DFT results

compound, case, functional, remark, result
TiCpCl3 adsorbed on Al-terminated γ-TiAl(110) precovered with 7.3 CH3 per nm², A = 1.37 nm², optB88-vdW//rev-vdW-DF2, the same calculation in rev-vdW-DF2 missed its lab check on clean surfaces; the surface itself rearranges; the layer rearranges into a lower form than its reference, "surface binding energy of the adsorbate, E_b (negative if bound) -1.16 eV; ΔΔE_ads vs. clean surface (positive = weaker binding) -0.08 eV"
transition state of the gas-phase ligand exchange NiH(tmeda)Cl + SiH4 → NiH2(tmeda) + SiH3Cl, singlet path; tmeda: tetramethylethylenediamine, ωB97X-D3(BJ), -, Si···Cl separation in the nascent bond 2.22 Å; Mayer bond order of the forming Si-Cl bond 0.80
"MeOH adsorbed on GaAs(110), with one OH on each top Ga and one H on each top As", "coverage 0.74 per nm², intact", r²SCAN+rVV10, "the surface is metastable, as it has a lower form", net charge of the adsorbed species by Bader partitioning 0.00 e; change in vacuum level on adsorption -0.07 eV
the aqueous cleavage of the Zr-O bond of Zr(OH)3-OZr(OH)3 (a cluster model of ZrO2) by two HF, "3 further explicit waters, etchant at 1 mol/L, its parts already together, a path on which the metal first binds the new group", r²SCAN-D4/SMD//B3LYP-D4, "this method missed its lab check; includes the metal's uptake of water; the metal may hold too few waters; forms with a further bridge, which can be much lower, were left out", "G(TS1) − G(separated reactants) for Zr–F formation at 25 °C -67.7 kJ mol⁻¹; Gibbs free energy of the second intermediate (bond intact, new non-water ligand on the metal) relative to the separated reactants at 25 °C -129.4 kJ mol⁻¹; free-energy change at 25 °C on going from the isolated reactants to the third transition state (formation of the Zr-F bond) -94.7 kJ mol⁻¹; third-intermediate free energy relative to infinitely separated reactants (non-water ligand added to the metal, bond still intact, T = 25 °C) -172.0 kJ mol⁻¹"